[HSE06 on r²SCAN geometries] AlSb (F-43m) with S on 3.12% of the Sb sites (5.4×10²⁰ cm⁻³), periodic array of neutral dopants, at the undoped r2SCAN+rVV10 lattice, no spin-orbit coupling (remark: not checked against measurements; its carriers are neither clearly free nor bound): L-valley energy relative to the conduction band minimum in the undoped host = 0.191 eV, undoped-host Γ-valley offset EΓ − Ec = 0.527 eV
[r²SCAN] P-doped ZnTe (F-43m, 5.6×10²⁰ cm⁻³, 3.12% of Te sites substituted), neutral dopants in a periodic supercell, lattice constants fixed at the undoped r2SCAN+rVV10 values, without SOC (remark: not checked against measurements): L-valley energy relative to the conduction band minimum in the undoped host = 0.355 eV, L-valley energy relative to the conduction band edge (doped minus undoped) = 0.022 eV